DFT results

Compound & Symmetry & System & Functional & Bulk modulus K [GPa] \\
\hline
WPtRhCo & Pma2 & 2 + 2 superlattice & SevenNet-0 (machine-learned potential) & 259 \\